Y3Rh8Ga (Cm, No. 8) by HSEsol -> density of states within about 0.4 eV of the Fermi level 0.662 states/eV per atom
iron monoboride (FeB) (Cmcm, No. 63), substitutional Ni impurity at the Fe site, 1 in 12 by r2SCAN -> density of states within about 0.4 eV of the Fermi level 0.470 states/eV per atom, spin polarisation near the Fermi level -46.63 %, net spin moment of the cell 20.91 μB, largest spin moment on one atom 2.165 μB
Mg3Y3IrZn2 (P31m), neutral C interstitial, 27-atom cell by r2SCAN -> density of states within about 0.4 eV of the Fermi level 0.758 states/eV per atom
Ti2WCuAl8 (Amm2, No. 38), substitutional Si impurity at the Al site (next to 6 Al, 2 Cu, 2 Ti and 2 W), 1 in 24 by HISS -> density of states within about 0.4 eV of the Fermi level 0.322 states/eV per atom
Sc4GeTeSe2 (P2/m, No. 10), neutral vacancy on the Sc sublattice (next to 2 Ge, 3 Se and 1 Te), 32-atom cell by PBEsol -> density of states within about 0.4 eV of the Fermi level 0.378 states/eV per atom
Sr2Au3Ga4Bi (C222, No. 21), substitutional Pd impurity at the Au site (5-fold site), 1 in 9 by r2SCAN+SOC -> density of states within about 0.4 eV of the Fermi level 0.372 states/eV per atom
Ta4SeS7 (R3m, No. 160) by r2SCAN+D3(BJ) -> density of states within about 0.4 eV of the Fermi level 0.436 states/eV per atom, shear modulus (Hill average) 25.91 GPa, Young's modulus (Hill average) 65.61 GPa, energy of mixing from TaSe2 and TaS2 in the R-3m structure 0.587 meV/atom, Poisson's ratio (Hill average) 0.266
Mg2B (P-3m1, No. 164) by r2SCAN -> density of states within about 0.4 eV of the Fermi level 0.280 states/eV per atom